Computed values

compound  symmetry  case  functional  remark  result
boron nitride  No. 216  C_N center, charge +1, C3v symmetry, atom: the defect's C, with 3 B as neighbours  r²SCAN  the structure may be metastable in r2SCAN  on-site force constant along the stiffest axis (all other atoms fixed) 41.9 eV/Å²; on-site force constant along the intermediate principal axis (all other atoms fixed) 38.9 eV/Å²; lowest eigenvalue of the single-atom Hessian (all other atoms frozen) 16.4 eV/Å²
cubic indium oxide  -  Ga_In–Mg_In center, charge 0, spin 1/2, on the In site with 6 O at a mean 2.18 Å and the In site with 6 O at a mean 2.19 Å, about C1 symmetry, nucleus: In with 6 O at 2.18 to 2.20 Å, 3.78 Å from the atom with the most spin  DD-PBE0 on HSE06 geometries  a lower, rearranged state exists  e²Qq/h of ¹¹⁵In 151 MHz; atomic spin population (Voronoi partitioning) -0.002 electrons